First-principles data

Hᵢ in Al1 Cu1 (C2/m) (unit cell angle β = 125°) was studied in r²SCAN, where its defect relaxation volume (240-site supercell) equals 2.2 Å^3, its distance from the point-defect atom to the closest copper atom equals 1.64 Å and its Q_Bader(H), defect atom equals -0.80 e.